First-principles data

## Ag5Cu6Al (space group Cm, #8), neutral V(Ag) (next to 5 Ag, 2 Al and 5 Cu), 36 atoms per supercell
SG4 results
near-Fermi-level density of states (DOS, window half-width ≈ 0.4 eV): 0.292 states/eV per atom

## Ti4RuPd (space group P4/mmm, #123), (101) surface plane, 8.7 Å thin film
MVS results
WF: 3.33 eV

## PtSeTe (space group C2/m, #12)
PBEsol results
near-Fermi-level density of states (DOS, window half-width ≈ 0.4 eV): 0.362 states/eV per atom

## LaYZn2In2 (space group P-3m1, #164), (11-20) surface plane, 4.6 Å thin film
r2SCAN results
near-Fermi-level density of states (DOS, window half-width ≈ 0.2 eV): 0.837 states/eV per atom

## VOF (space group Pnma), (100) surface, 10.5 Å film
r2SCAN results
electron affinity χ: 3.99 eV

## YHOSe (space group P21/m, #11), (010) surface plane, 11.8 Å thin film
HISS results
valence band maximum below the vacuum level: 5.71 eV

## RaAg2SiSe4 (space group I222, #23)
HSE06 results
calculated E_gap: 1.44 eV

## Mg2ZrTiO6 (space group P21/c, #14)
PBEsol results
harmonic average of the effective mass of holes over crystal directions: 0.771 m_0
Voigt–Reuss–Hill shear modulus: 94.24 GPa
polycrystalline Young's modulus (Hill): 240.7 GPa
maximum zone-centre phonon frequency ω_max of the modelled cell: 759.3 cm⁻¹
polycrystalline Poisson's ratio ν (Hill average): 0.277
longitudinal wave velocity of the polycrystalline aggregate: 8.287 km s⁻¹

## alpha-Pt2Si, Co(Pt), substitution level 1/16
PBEsol results
remark: doubtful: the cell's symmetry or starting geometry may have kept it from a lower structure
ΔE_sub: 0.63 eV

## KNa2Sb (space group Fm-3m, #225), (110) surface plane, 13.6 Å thin film
PBEsol results
calculated smallest direct gap: 0.408 eV
expt.: bulk KNa2Sb (Fm-3m): band gap = 1.0 eV

## Sr3VN3 (space group Cmcm, #63), neutral Vac(Sr) (site 1 of 2), 28 atoms per supercell
DD-RSH-CAM results
calculated electronic gap between occupied and empty levels: 0.994 eV
total spin moment m_s of the cell: 2 Bohr magnetons
highest spin moment of any atom: 0.674 Bohr magnetons

## ScHfCoZn (space group P4mm, #99), (110) surface plane, 9.0 Å thin film
PET-OMat-S (machine-learned potential) results
surface energy per unit area: 1.36 J/m2